Within DFT (r2SCAN), the (010) surface of ZrTiSi2 in P21/m (7.4 Å film) (remark: doubtful: it includes the strain energy of another functional's geometry) is found to have a surface formation energy of 1.88 J m-2.